Calculated properties

r2SCAN+rVV10 run on CaCo2O4 in P21/m, partner: Pd(001) finished: W_ad on Pd(001) (r²SCAN+rVV10) = 1.43 J/m², ratio of work of adhesion to work of cohesion for the interface with Pd(001) (DFT, r2SCAN+rVV10) = 0.34, γ_int with Pd(001) (r²SCAN+rVV10) = 2.54 J/m²